When monoclinic Mo₃SiGe₅ (C2) is calculated with GGA-PBEsol, the formation energy from the elements is -0.2 eV/atom.

When tetragonal HfRu₄Zn₂Ge (P4/mmm) is calculated with rSCAN, the mean density of states in a window of roughly ±0.2 eV centred on EF is 0.901 states/eV per atom.

We ran HSE on triclinic In₂GaAlSb₃As (P1) (+1% biaxial strain in the (001) plane) and found that its theoretical VBM–CBM gap is 0.7 eV.

We ran HSE on SrRhGa (P4/nmm) (+1.5% biaxial strain in the (001) plane, other dimensions held) (remark: without LO-TO splitting) and found that its highest phonon wavenumber at q = 0 (without LO–TO splitting) is 220 cm-1.

We ran DFT-LDA on Ta3Si (Pm-3m) and found that its mean atomic volume is 16 Å³/atom.

When cubic MgHfIrAl (F-43m) is calculated with r²SCAN, the theoretical lowest direct band-gap energy E_dir is 1.668 eV.

We ran GGA-PBEsol on rhombohedral RbBiSTe (R3m) (remark: without LO-TO splitting) and found that its highest phonon wavenumber at q = 0 (without LO–TO splitting) is 205 cm-1.

When tetragonal Mg₃Pt₂Au (P4/mmm) is calculated with r²SCAN-L, the mean density of states in a window of roughly ±0.2 eV centred on EF is 0.256 states/eV per atom.

We ran WC on AgGa2Ge (P4/mmm) and found that its mean density of states in a window of roughly ±0.2 eV centred on EF is 0.354 states/eV per atom.

When monoclinic Cs₃RbAu₂Bi₂ (Pm) is calculated with HSE, the theoretical lowest direct band-gap energy E_dir is 1.245 eV.

We ran r²SCAN+SOC on orthorhombic Zr₅NbC₂N₄ (Amm2) and found that its mean density of states in a window of roughly ±0.4 eV centred on EF is 0.500 states/eV per atom.

When monoclinic Sc₂HfO₅ (C2/c) (on the lattice of Lu2HfO5) is calculated with r²SCAN+D3(BJ)-ATM, the theoretical VBM–CBM gap is 4.4 eV.